Computed values

compound, symmetry, theory, result
Eu2InSbO7, Imma, r2SCAN, 2p-projected electron count per O site in the occupied bands 4.9; band center ε_2p − E_VBM of occupied O states -2.54 eV
Sc2Cu3Al intermetallic, P63/mmc, r2SCAN, "3d-projected electron count per Sc site in the occupied bands 1.9; scandium 3d band centre (filled states only, Fermi level at zero) -1.88 eV; 3d-projected electron count per Cu site in the occupied bands 9.7; copper 3d band centre (filled states only, Fermi level at zero) -3.38 eV; 3p-projected electron count per Al site in the occupied bands 3.0; aluminum 3p band centre (filled states only, Fermi level at zero) -2.75 eV"